A neutral Va<sub>C</sub> center (site 1 of 7) in Ta<sub>4</sub>Hf<sub>3</sub>C<sub>7</sub> in P1 (pure-element reservoirs, 42-atom supercell) was studied in PBEsol (remark: doubtful: it relaxed to a cell whose proportions differ from the given one's by over 8%), where its defect formation enthalpy ΔH<sub>f</sub> equals 0.6 eV.
Within r²SCAN+SOC, the (1 0 0) face of PtTa<sub>5</sub> in C2/m (t<sub>film</sub> = 9.6 Å) (remark: doubtful: the cells may differ in a second way, such as a distortion that only some of them made, so their differences needn't come from the stated change) is found to have a density of states N(E) averaged over approximately E<sub>F</sub> ± 0.2 eV of 1.069 states/eV per atom.
The (0 1 0) face of HgRbF<sub>2</sub>Br in P2<sub>1</sub>/m (t<sub>film</sub> = 9.7 Å) was studied in SCAN+rVV10, where its ionization potential equals 6.5 eV.
Within r2SCAN, Sn<sub>3</sub>Au<sub>3</sub>Ca in P2<sub>1</sub>/m is found to have a unit-cell parameter a of 8.514 Å, a b-axis lattice constant of 4.688 Å, a c of 9.287 Å, a mass density of 9.876 g/cm3, an average distance from each atom to its closest neighbor of 2.827 Å and a conventional unit-cell parameter β of 116.4 deg.
Within r2SCAN, La<sub>8</sub>P<sub>3</sub>NS<sub>3</sub> in R-3m is found to have a unit-cell parameter a of 8.382 Å and a c of 20.33 Å.
Within PET-OMAD-S (machine-learned potential), Pd5Au2Zn2 in C2/m (remark: without LO-TO splitting) is found to have a highest-frequency Γ mode without LO–TO splitting of 210 cm^-1.
A Sn<sub>Si</sub> center (site 3 of 3) in Pd<sub>4</sub>GeSi<sub>3</sub> in Pm (1-in-12 replacement) was studied in HSEsol, where its density of states N(E) averaged over approximately E<sub>F</sub> ± 0.4 eV equals 0.226 states/eV per atom.
The (10-10) surface of MgLaNi2As2 in P-3m1 (10.7 Å film) was studied in LDA, where its density of states N(E) averaged over approximately E<sub>F</sub> ± 0.2 eV equals 0.578 states/eV per atom.
Within HSE06, the (11-20) face of NiPtHf<sub>2</sub>Si<sub>2</sub> in R3m (t<sub>film</sub> = 4.2 Å) is found to have a computed E<sub>gap</sub> of 0.5 eV.
Ru<sub>2</sub>PrP<sub>2</sub> in I4/mmm was studied in BEEF-vdW, where its density of states N(E) averaged over approximately E<sub>F</sub> ± 0.2 eV equals 0.815 states/eV per atom, its near-E<sub>F</sub> spin polarization equals 45.80 % and its largest single-site spin moment (m<sub>max</sub>) equals 2.005 μB.
BaCaZnNSb in P21/m was studied in SCAN (remark: doubtful: it includes the strain energy of another functional's geometry), where its ΔE<sub>mix</sub> vs. P21/m Ca<sub>2</sub>ZnNSb and P21/m Ba<sub>2</sub>ZnNSb equals -12.17 meV per atom.
Within LDA, the (0 1 0) face of Zr<sub>5</sub>YN<sub>6</sub> in C2/m (t<sub>film</sub> = 4.9 Å) is found to have a computed E<sub>gap</sub> of 0.0 eV.
Within r2SCAN, Ru substituting for Rh in ScZnRhO4 in Imma (1 in 4) is found to have a total magnetization of the cell of 1 μB and a largest single-site spin moment (m<sub>max</sub>) of 0.724 μB.
Within SevenNet-l3i5 (machine-learned potential), the (1 0 0) face of Pd<sub>6</sub>MnV<sub>2</sub> in C2/m (t<sub>film</sub> = 8.1 Å) is found to have a surface formation energy of 1.6 J m-2.
Within optB88-vdW, the (0 0 1) face of alpha-iron disilicide (t<sub>film</sub> = 10.2 Å) (remark: doubtful: it includes the strain energy of another functional's geometry) is found to have a surface formation energy of 2.1 J m-2.
Al<sub>3</sub>RhNb<sub>2</sub> in P6<sub>3</sub>/mmc was studied in PBEsol+DMFT, where its long-time d-shell moment in the paramagnet (maximum over sites) equals 0.147 μB, its largest instantaneous d-shell magnetic moment equals 1.750 μB and its mass enhancement factor equals 1.101.